Computed values

DD-RSH-CAM gives the Ni_i defect in 2H-moly disulfide (remark: further charges may be stable) a (+/2+) thermodynamic transition level above the valence band edge of 0.99 eV and a (+/2+) thermodynamic transition level below the conduction band edge of 0.48 eV. HSE06 gives Pr on Sr's site in SrBe3O4 [P-62c] (remark: further charges may be stable; 4f levels left out) a (0/+) thermodynamic transition level above the valence band edge of 4.92 eV, a (0/+) thermodynamic transition level below the conduction band edge of 0.80 eV, a (-/0) thermodynamic transition level above the valence band edge of 5.44 eV and a (-/0) thermodynamic transition level below the conduction band edge of 0.28 eV. r²SCAN with HSE06 band edges gives the Sr_K defect in KNaS [Pnma] (remark: further charges may be stable) a (0/+) thermodynamic transition level above the valence band edge of 3.54 eV and a (0/+) thermodynamic transition level below the conduction band edge of 0.07 eV. HSE06 predicts that the C_N defect in Sr2VN3 [C2/c] (site 4e at 0 0.55 0.25) has a (0/+) thermodynamic transition level above the valence band edge of 0.46 eV, a (0/+) thermodynamic transition level below the conduction band edge of 2.08 eV, a (-/0) thermodynamic transition level above the valence band edge of 0.86 eV and a (-/0) thermodynamic transition level below the conduction band edge of 1.67 eV. HSE06 predicts that the P_Si defect in Cu2CdSiTe2Se2 [Fmm2] has a (0/+) thermodynamic transition level above the valence band edge of 0.78 eV, a (0/+) thermodynamic transition level below the conduction band edge of 0.40 eV, a (-/0) thermodynamic transition level above the valence band edge of 1.00 eV and a (-/0) thermodynamic transition level below the conduction band edge of 0.18 eV. r²SCAN with HSE06 band edges gives the Sn_Bi defect in CaBi6V4O20 [P-1] (site 2i at 0.2 0.71 0.67) a (-/+) thermodynamic transition level above the valence band edge of 2.21 eV and a (-/+) thermodynamic transition level below the conduction band edge of 1.77 eV. HSE06 predicts that Te on K's site in K2TeO3 [P-3] (site 1b at 0 0 0.5) has a (3-/2-) thermodynamic transition level above the valence band edge of 4.17 eV and a (3-/2-) thermodynamic transition level below the conduction band edge of 0.59 eV. HSE06 predicts that F_O–Fe_Ga in monoclinic gallium sesquioxide has a (+/2+) thermodynamic transition level above the valence band edge of 0.32 eV, a (+/2+) thermodynamic transition level below the conduction band edge of 3.86 eV, a (0/+) thermodynamic transition level above the valence band edge of 3.05 eV and a (0/+) thermodynamic transition level below the conduction band edge of 1.13 eV. HSE06 gives the N_P defect in Ag3P11 [Cm] (site 2a at 0.81 0 0.04) a (2-/0) thermodynamic transition level above the valence band edge of 1.44 eV and a (2-/0) thermodynamic transition level below the conduction band edge of 0.00 eV. r²SCAN with HSE06 band edges gives interstitial Rh in LaRhO3 [Pnma] a (0/+) thermodynamic transition level above the valence band edge of 1.23 eV and a (0/+) thermodynamic transition level below the conduction band edge of 0.91 eV. HSE06 gives Ho on Sr's site in Sr6TiO8 [Fm-3m] (remark: further charges may be stable; 4f levels left out) a (0/+) thermodynamic transition level above the valence band edge of 3.93 eV and a (0/+) thermodynamic transition level below the conduction band edge of 0.82 eV. r²SCAN with HSE06 band edges predicts that the V_As defect in CuPt-ordered GaAlAs2 [R3m] (site 3a at 0 0 0.62) (remark: further charges may be stable) has a (+/3+) thermodynamic transition level above the valence band edge of 0.17 eV, a (+/3+) thermodynamic transition level below the conduction band edge of 1.55 eV, a (-/+) thermodynamic transition level above the valence band edge of 0.78 eV, a (-/+) thermodynamic transition level below the conduction band edge of 0.94 eV, a (2-/-) thermodynamic transition level above the valence band edge of 1.50 eV and a (2-/-) thermodynamic transition level below the conduction band edge of 0.21 eV. r²SCAN+rVV10 with HSE06 band edges predicts that the Cr_Cu defect in La3CuSiSe7 [P63] has a (+/2+) thermodynamic transition level above the valence band edge of 0.96 eV, a (+/2+) thermodynamic transition level below the conduction band edge of 1.31 eV, a (0/+) thermodynamic transition level above the valence band edge of 1.36 eV and a (0/+) thermodynamic transition level below the conduction band edge of 0.92 eV. HSE06 gives the V_S defect in SrGaAlS4 [P4/nbm] (remark: further charges may be stable) a (0/2+) thermodynamic transition level above the valence band edge of 1.62 eV and a (0/2+) thermodynamic transition level below the conduction band edge of 2.12 eV. r2SCAN gives Mg_Ga–V_Ga in α-gallium mononitride (remark: Mg_Ga–v_Ga(-4) may not be converged; Mg_Ga–v_Ga can rearrange into a lower defect) a (4-/3-) thermodynamic transition level above the valence band edge of 2.56 eV. HSE06 gives the N_S defect in CaLaGa3S7 [P21] (site 2a at 0.3 0.62 0.73) (remark: further charges may be stable) a (0/+) thermodynamic transition level above the valence band edge of 0.33 eV, a (0/+) thermodynamic transition level below the conduction band edge of 3.00 eV, a (-/0) thermodynamic transition level above the valence band edge of 0.44 eV and a (-/0) thermodynamic transition level below the conduction band edge of 2.89 eV.